DFT results

intermetallic Sr₃Cu₂In₃ [#12]
functional: DFT-r2SCAN
incompressibility: 36 GPa

HgBeTe₂ (mercury beryllium telluride) [#115]
functional: r2SCAN+rVV10
incompressibility: 51 GPa